Simulation summary

formula; symmetry; case; theory; remark; result
N vacancy complexed with added oxygen near the interface of a Si3N4 film with its Si(001) substrate; -; 0.1 angstroms inside the silicon from interface 1; TASK; "one site in one model; one charge is only metastable; the same calculation in HSE06 missed its lab check"; thermodynamic transition level ε(0/-1) relative to the Si valence band maximum 1.05 eV
bixbyite In2O3; Ia-3, No. 206; substitutional S impurity at the O site, spin-polarized, total moment 0 μB at charge state +2 and 1 μB at charge state +1; DD-r2SCAN; "a lower electronic state was found; one charge is never the lowest (negative U); from an extrapolated curve; such barriers missed their lab check, and real ones can be far lower"; "classical barrier to electron trapping by the defect in charge state +2, from configuration-coordinate curves 0.22 eV; Marcus barrier for electron capture in charge state +2 0.17 eV"
diamond-cubic Ge; -; substitutional N atom adjacent to the O interstitial, at the measured lattice, charge -1, atom: Ge with 1 O at 1.77 Å, 1 N at 1.90 Å and 2 Ge at 2.44 to 2.53 Å, 1.8 Å from the defect; HSE06 ΔSCF on r2SCAN geometries; "such values missed their lab check; one k-point can split like atoms by about 0.3 eV; it made Ge-O's shifts about four times too small"; Ge 2p core-electron binding energy shift (ΔCEBE) relative to the pristine lattice 0.48 eV
Au; Fm-3m; Bi on Au's site at the intrinsic stacking fault on (111); r2SCAN (VASP); this method missed its lab check; change in fault energy per 1% of sites, estimated for a dilute random solid solution -4.7 mJ/m²
an isolated pair of neutral Al and W atoms; -; lowest electronic state found, classical scattering by the repulsive part of the potential, by centre-of-mass energy; scalar-relativistic ωB97M-V; not checked against measurements; "transport cross section at 100 eV 3.89 Å²; transport cross section at 300 eV 2.36 Å²; transport cross section at 1000 eV 1.20 Å²; transport cross section at 3000 eV 0.609 Å²"
isolated Cu adatom on Ta(110) whose top layer contains Co at a fraction of 1/4; -; -; transition-state theory on r2SCAN+rVV10 with PBEsol's prefactor; "not checked against measurements; the slab's magnetism may be an artefact; the added element's arrangement is assumed"; "rate constant k_hop(25 °C) per path, easiest direction 510 s⁻¹; rate constant k_hop(100 °C) per path, easiest direction 45000 s⁻¹; rate constant k_hop(250 °C) per path, easiest direction 7.4e+06 s⁻¹; rate constant k_hop(400 °C) per path, easiest direction 1.2e+08 s⁻¹"
gas-phase dissociation Al(EtCp)Me2 → AlMe2 + EtCp; -; -; r2SCAN-D4//ωB97X-D3(BJ); not checked against measurements; D_0 3.17 eV
H2SO4-promoted Si–O hydrolysis in water of Si(OSiH3)2(CH3)-OSiH3 (a cluster model of low-k organosilicate glass); -; 3 extra explicit H2O, [preassociated etchant] = 1 M, associative mechanism; PBE0-D3(BJ)/SMD//B3LYP-D4; "this method missed its lab check; the change with temperature is unreliable"; "common logarithm of the transition-state theory (TST) rate per bond per second with 1 molar pre-associated etchant at 80 °C -2.1; common logarithm of the transition-state theory (TST) rate per bond per second with 1 molar pre-associated etchant at 160 °C -1.1"
zinc-blende AlP; F-43m; W on Al's site; DD-RSH-CAM; -; "d_min(W–P), q = -1 2.34 Å; W displacement from the ideal lattice site, charge state -1 0.06 Å"
gas-phase reaction Hf(NMe2)3(OMe) → Hf(NMe2)3 + OMe; -; -; a collision-limit estimate on ωB97M(2)//PBE0-D3(BJ); not checked against measurements; "upper-bound log10 k(p→∞) at 200 °C, with k in s⁻¹ -37.5; upper-bound log10 k(p→∞) at 300 °C, with k in s⁻¹ -27.7; upper-bound log10 k(p→∞) at 400 °C, with k in s⁻¹ -20.8"
non-crystalline SiO2 with 4.1 surface OH groups per square nanometer; -; "tetrakis(dimethylamido)titanium adsorbed on a full inhibitor layer of acetic acid (bound by AcOH + OH* → C2H3O2* + H2O; 3.4 per nm²), 1.45 nm² periodic slab model"; transition-state theory on ωB97M-V//r2SCAN+rVV10; "not checked against measurements; one patch of a glass that a learned potential made; the slab has a lower form; with estimated vibrations"; "Ea(molecular desorption, 250 °C) in the Arrhenius rate law 0.71 eV; log10 of the first-order rate constant for molecular desorption in s⁻¹ at 150 °C 10.4; log10 of the first-order rate constant for molecular desorption in s⁻¹ at 250 °C 12.0"
Ge-alloyed polar Pca2₁ ZrO2 with Ge on 3.12% of cation sites; -; 0 GPa, one Zr31GeO64 quasirandom supercell, spatially uniform +P to −P switching, tetragonal pathway; DFT-PBEsol; not checked against measurements; "activation barrier for ferroelectric switching 23.8 meV per formula unit; total energy change on polarization reversal with the dopant configuration frozen 0.2 meV per formula unit; ½ΔP on switching, c-axis component 50.0 μC cm⁻²"
gaseous Ni(OH)2⁺; -; quartet, cation of: dihydroxonickel; r2SCAN-D4//ωB97X-D3(BJ); the doublet is spin-contaminated, so the true gap may differ much; electronic energy of the doublet relative to the quartet 0.42 eV
Os2Sc; P6_3/mmc, No. 194; single-crystalline, (0001) top surface, in-plane current with I ⟂ [11-20], specularity parameter p = 0 at all surfaces; r2SCAN + a Boltzmann size-effect model; "not checked against measurements; its bulk resistivity comes from a calculation that missed its lab check; the mean free path is too short for Boltzmann transport to be reliable"; "resistivity at 295 K for a film thickness of 5 nm 119 μΩ·cm; resistivity at 295 K for a film thickness of 10 nm 112 μΩ·cm; resistivity at 295 K for a film thickness of 20 nm 108 μΩ·cm"
β-Si3N4; P63/m; Ge on N's site, charge +2, spin 1/2, on the N site with 3 Si at a mean 1.73 Å, about C1 symmetry; DD-PBE0 on HSE06 geometries; this charge is never the stable one; "total spin-up minus spin-down population of the Ge atoms 0.33 electrons; total spin-up minus spin-down population of the N atoms 0.42 electrons; total spin-up minus spin-down population of the Si atoms 0.24 electrons"
isolated neutral Li–Ag atom pair; -; head-on approach along the lowest potential curve found, at the stated c.m. energy; scalar-relativistic r2SCAN; not checked against measurements; "minimum approach distance at an energy of 1 eV 1.578 Å; minimum approach distance at an energy of 3 eV 1.442 Å; minimum approach distance at an energy of 10 eV 1.212 Å; minimum approach distance at an energy of 30 eV 0.978 Å; minimum approach distance at an energy of 100 eV 0.721 Å; minimum approach distance at an energy of 300 eV 0.506 Å"
amorphous Si2N2O substrate exposing 1.7 NH2, 3.4 OH and 3.4 NH sites per square nanometer; -; "reaction Ru(tmm)(CO)3 → RuC7H6O3* (in which the surface's Si-N bond parts; Ru(tmm)(CO)3 = tricarbonyl(trimethylenemethane)ruthenium), 1.18 nm² periodic slab model"; r2SCAN+rVV10; "one patch of a glass that a learned potential made; the slab has a lower form"; "Bader atomic charge of the Si atom taking part in the reaction, at the transition state 3.20 e; Bader atomic charge of the N atom taking part in the reaction, at the transition state -1.70 e; Bader atomic charge of the C atom taking part in the reaction, at the transition state 0.91 e; Bader atomic charge of the O atom taking part in the reaction, at the transition state -1.35 e"
amorphous InGaZnO4 of low density (5.24 g/cm³); -; "O atom (bonded to 2 In and 1 Ga; 3.17 Å from the defect) at an O vacancy holding one H (charge -1; as H on metal; the missing O was bonded to 1 In, 1 Ga and 1 Zn; nearest metals Zn at 1.6 Å, Ga at 2.1 Å, In at 2.7 Å, In at 3.6 Å and In at 3.7 Å)"; DFT (r2SCAN); "such values missed their lab check; a learned potential made the glass; metals trap two of the electrons, and in HSE06 such forms are almost never as stable as charge +1; includes a lasting rearrangement of the glass"; "¹⁷O NMR quadrupolar coupling parameter C_Q 4.72 MHz; EFG asymmetry parameter η 0.81"
gas-phase dissociative ionization e⁻ + GaMe2 → GaMe⁺ + CH3 + 2 e⁻; -; -; r2SCAN-D4//ωB97X-D3(BJ); not checked against measurements; thermodynamic threshold (T = 0 K) 9.15 eV
gaseous NbOCl3⁻; -; doublet, anion of: trichlorooxoniobium; ωB97X-D3(BJ); -; "Hirshfeld partial charge on niobium 0.58 e; Hirshfeld partial charge on oxygen -0.46 e; minimum Hirshfeld charge on a single Cl atom -0.38 e; maximum Hirshfeld partial charge among the Cl atoms -0.35 e; Hirshfeld spin population on the Nb atom 0.83; Hirshfeld spin population on the O atom -0.02"
dissociation of Al(CH3CH(CH2)CH3)F* into AlF* and CH3CH(CH2)CH3* on Al/Ni-terminated NiAl(110); -; -; rev-vdW-DF2; this method missed its lab check; activation barrier relative to the adsorbed reactant 0.82 eV
water attack facilitated by H2SO4(aq) on the SiN_x model cluster Si(NH2)3-NHSiH3 with rupture of the Si–N bond; -; 3 more waters included explicitly, 1 mol dm⁻³ etchant with its components already associated, proceeds associatively, not by the lowest path found; ωB97M-V/C-PCM//B3LYP-D4; "this method missed its lab check; rough, as a constrained structure stands in for a saddle; ωB97M-V's Si-N barriers are far below those from measured etch rates"; Gibbs free energy of activation ΔG‡ at 25 °C for the greatest climb from the reactants or any previously reached minimum 49.9 kJ mol⁻¹
surface reaction cyclo[C(CH2CH3)(SiI3)CHCHCHCH](ads) → EtCp(ads) + SiI3(ads) on NiSi(111) with mixed Ni/Si termination; -; -; optB88-vdW//rev-vdW-DF2; "the same calculation in rev-vdW-DF2 missed its lab check; the saddle is mainly another motion than the bond's breaking; further bonds break past the saddle"; "activation barrier relative to the adsorbed reactant 0.66 eV; transition-state energy relative to the gas-phase reactant -1.20 eV"
gas-phase dissociative ionization e⁻ + InMe3(OMe2) → InMe2(OMe2) + CH3⁺ + 2 e⁻; -; -; ωB97M-V//ωB97X-D3(BJ); not checked against measurements; thermodynamic threshold (T = 0 K) 12.59 eV
substitutional N impurity at a lattice site 4.6 Å beneath the (100) surface of W; -; N shifts off the site during geometry optimization; rev-vdW-DF2; this method missed its lab check on pure metals; N-on-W defect formation energy E_f (chemical potentials: gas-phase NH3 − 3/2 H2 for N, elemental solid for W) 2.78 eV
gas-phase reaction CoF → Co + F; -; -; ωB97M-V//PBE0-D3(BJ); "unsure, as CCSD(T) disagrees; spin-contaminated"; "bond-breaking enthalpy at 298 K 416.7 kJ mol⁻¹; ΔG (298 K, 1 bar) 385 kJ mol⁻¹; ΔG (500 K, 1 bar) 363 kJ mol⁻¹; ΔG (700 K, 1 bar) 341 kJ mol⁻¹"
amorphous mixed oxide of indium, gallium and zinc in the atomic proportions 2:1:2; -; "O atom (bonded to 1 In, 1 Ga and 2 Zn; 3.21 Å from the defect) at interstitial H (charge -1; as H on metal; nearest metals Zn at 1.6 Å, Zn at 1.7 Å, Ga at 2.8 Å, Zn at 3.3 Å and Ga at 3.3 Å)"; DFT (r2SCAN); "not checked against measurements; a learned potential made the glass; usually not the lowest form at this charge; without the cell's charged background, about 0.2 eV higher per unit of positive charge; with the core hole its sign may differ"; "initial-state oxygen 1s core-electron binding energy minus its mean value in the film without defects 1.00 eV; initial-state O 1s core-level binding energy shift relative to the same atom in the defect-free structure 0.16 eV"
unsupported 5-cation-layer Hf0.5Zr0.5O2 (101) slab cleaved from the tetragonal P42/nmc phase; -; cations ordered in alternating Hf and Zr planes, 5 H2O added to each face of the 45 Å² surface cell, Miller indices for a 3.6 × 3.6 × 5.2 Å cell; r2SCAN+rVV10; not checked against measurements; "magnitude of the in-plane cation–anion polar displacement at the film center 0.030 Å; mid-film cation–anion polar displacement (out-of-plane magnitude) 0.007 Å"
amorphous Ga-Zn mixed oxide with a molar Ga-to-Zn ratio of 1:2; -; "Zn atom (bonded to 4 O; 2.97 Å from the defect) at an O vacancy (charge +2; the missing O was bonded to 4 Zn; nearest metals Zn at 2.2 Å, Zn at 2.6 Å, Zn at 3.0 Å, Ga at 3.1 Å and Zn at 3.2 Å)"; DFT (r2SCAN); "such values missed their lab check; a learned potential made the glass"; "zinc-67 quadrupolar coupling C_Q 38.1 MHz; EFG asymmetry parameter η 0.24"
initially bare bixbyite Y2O3(111), after adsorbing 3.1 HCl per nm²; -; 1.94 nm² cell; HSE06//r2SCAN+rVV10; a rebuilt layer, which a real surface needn't reach; "E_VBM − E_vac for the upper half of the slab -7.02 eV; lowest unoccupied state in the upper half of the slab, referenced to the vacuum level -1.52 eV"
O-site vacancy in 5:1 In:Zn amorphous oxide (cation atomic ratio); -; structure 6, 174 atoms per cell; DD-PBE0 + transition-state theory with r2SCAN prefactors; "a learned potential made the glass; not checked against measurements"; "log10 D (cm²/s) at 100 °C, q = +2 -18.4; log10 D (cm²/s) at 200 °C, q = +2 -14.7; log10 D (cm²/s) at 300 °C, q = +2 -12.3; log10 D (cm²/s) at 400 °C, q = +2 -10.6"
adsorbed HF on Mo(321) with preadsorbed F at 10.8 atoms/nm²; -; periodic surface cell of 1.11 square nanometres; optB88-vdW//rev-vdW-DF2; "the same calculation in rev-vdW-DF2 missed its lab check on clean surfaces; it binds differently on the clean surface"; adsorption energy relative to that on the clean surface (positive = destabilized) 0.27 eV